{"formula": "MnInO3", "sg": "P63cm", "xc": "DFT (r2SCAN)", "shear modulus μ [GPa]": 70, "modulus of elasticity in tension [GPa]": 186}
{"formula": "trigonal Ga2Al4O9", "sg": "P-3c1", "xc": "DFT-PBEsol", "shear modulus μ [GPa]": 130, "modulus of elasticity in tension [GPa]": 329}
{"formula": "orthorhombic LaPS", "sg": "Pnma", "xc": "r2SCAN+rVV10", "shear modulus μ [GPa]": 46, "modulus of elasticity in tension [GPa]": 115}
{"formula": "tetragonal ErUN2", "sg": "P4/mmm", "xc": "DFT (r2SCAN)", "shear modulus μ [GPa]": 123, "modulus of elasticity in tension [GPa]": 300}